First-principles data

compound; symmetry; functional; m_h* (harmonic average over directions) [mₑ]
ordered GeS0.5Se0.5; Cc, monoclinic; PW91; 0.425